We ran rev-vdW-DF2 on Ti(CH3)I3 adsorbed on Al-terminated γ-TiAl(110) and found that its maximum Ti–I bond distance in the adsorbate is 2.91 Å.